Task: estimate the PET-OMat-S (machine-learned potential) result for Sb at the Ge position (SbGe) (next to 1 Mo, 5 Si and 4 W) in W₂MoGe₂Si₄ [Cm, no. 8] (1-in-6 replacement).
Answer: energy of substitution 1.48 eV

Q: What does r2SCAN+D3(BJ) give for Al at the Sn position (AlSn) in ZrSnSSe₃ [P3m1, no. 156] (1-in-4 replacement)?
A: The energy of substitution is -0.39 eV.

Q: What does PBEsol give for Cd at the Au position (CdAu) in SrAuSi₃ [I4mm, no. 107] (+0.75% biaxial strain in the (001) plane (indexed on the ordered cell), 1 in 9)?
A: The energy of substitution is 1.44 eV.

Q: What does PBE give for Zn substituting for Y in In2YAlN4 [Pm] (1 in 4) (remark: doubtful: it includes the strain energy of another functional's geometry)?
A: The energy of substitution is 4.48 eV.

Task: estimate the r2SCAN result for As at the Ge position (AsGe) in B20 CoGe [P2₁3, no. 198] (1-in-16 replacement) (remark: doubtful: it includes the strain energy of another functional's geometry).
Answer: energy of substitution 0.34 eV

Q: What does PET-MAD-S 1.6 (machine-learned potential) give for As at the Se position (AsSe) (site 1 of 2) in Ge₄SSe₂Te [Pm, no. 6] (1-in-8 replacement) (remark: doubtful: it includes the strain energy of another functional's geometry)?
A: The energy of substitution is 0.89 eV.

Q: What does MACE-MPA-0 (machine-learned potential) give for As substituting for C (next to 3 Si and 1 Ta) in TaSiC2 [P63mc] (1 in 16)?
A: The energy of substitution is 0.32 eV.

Q: What does PET-MAD-S 1.6 (machine-learned potential) give for In substituting for Ti in rock-salt TiN [Fm-3m] (1 in 16)?
A: The energy of substitution is 5.55 eV.

Task: estimate the r2SCAN result for P substituting for O (next to 1 Ir and 2 Ti) in TiIrO4 [Pmmm] (1 in 16) (remark: doubtful: it includes the strain energy of another functional's geometry).
Answer: energy of substitution 6.14 eV

Q: What does PBEsol give for Si at the B position (SiB) in RbMgBO₃ [P6₃/mmc, no. 194] (1-in-6 replacement)?
A: The energy of substitution is 1.58 eV.

Task: estimate the r2SCAN result for B at the C position (BC) in 211 MAX phase Zr₂AlC (1-in-8 replacement).
Answer: energy of substitution 1.40 eV

Task: estimate the r2SCAN result for Cl at the Se position (ClSe) in GeSb₂SeTe₃ [R3m, no. 160] (-1.5% biaxial strain in the (0001) plane (indexed on the ordered cell), 1 in 4) (remark: doubtful: it includes the strain energy of another functional's geometry).
Answer: energy of substitution -0.07 eV

Q: What does PBEsol give for Al at the Si position (AlSi) in Co₂ZrSi₂ [I4/mmm, no. 139] (1-in-10 replacement)?
A: The energy of substitution is 1.36 eV.

Q: What does SevenNet-0 (machine-learned potential) give for Ti substituting for Sc in LiSc2Pt [Fm-3m] (1 in 16)?
A: The energy of substitution is 0.39 eV.

Task: estimate the r2SCAN result for Ti at the Ta position (TiTa) in Ta₂NbGe₆ [C222, no. 21] (1-in-8 replacement).
Answer: energy of substitution -0.69 eV

Q: What does SCAN give for W substituting for Mo (site 1 of 3) in TiMoN2 [P-6] (1 in 9) (remark: doubtful: it includes the strain energy of another functional's geometry)?
A: The energy of substitution is 0.30 eV.

Q: What does PET-OMat-S (machine-learned potential) give for Mn at the Ru position (MnRu) in LiRuN [P6₃mc, no. 186] (+1.6% biaxial strain in the (0001) plane (indexed on the ordered cell), 1 in 8)?
A: The energy of substitution is -0.60 eV.

Task: estimate the PBE result for C substituting for N (next to 3 Mo and 3 W) in TaW2Mo2N5 [P3m1] (1 in 20).
Answer: energy of substitution -0.46 eV

Q: What does SevenNet-0 (machine-learned potential) give for In at the Sn position (InSn) in SnGeSe₄ [P-3m1, no. 164] (1-in-4 replacement) (remark: doubtful: it includes the strain energy of another functional's geometry)?
A: The energy of substitution is 0.34 eV.

Q: What does PBEsol give for N substituting for C (site 5 of 5) in TaSi4C5 [P3m1] (1 in 20)?
A: The energy of substitution is -0.94 eV.

Task: estimate the LDA result for Se at the Sb position (SeSb) in LiCaSb [P4/nmm, no. 129] (+1% biaxial strain in the (001) plane (indexed on the ordered cell), 1 in 8) (remark: doubtful: it includes the strain energy of another functional's geometry).
Answer: energy of substitution -0.47 eV

Task: estimate the MACE-MPA-0+D3(BJ) (machine-learned potential) result for Ca substituting for Na (3-fold site) in Na2S [Pnma] (1 in 16).
Answer: energy of substitution -0.73 eV

Q: What does PBE+D3(BJ) give for Al at the In position (AlIn) in InGaNAs [I2₁2₁2₁, no. 24] (1-in-8 replacement) (remark: doubtful: the cell isn't fully relaxed)?
A: The energy of substitution is -1.18 eV.

Q: What does WC give for La at the Zr position (LaZr) (4-fold site) in HfZr₂TiO₈ [I-4, no. 82] (1-in-8 replacement) (remark: doubtful: it includes the strain energy of another functional's geometry)?
A: The energy of substitution is 2.91 eV.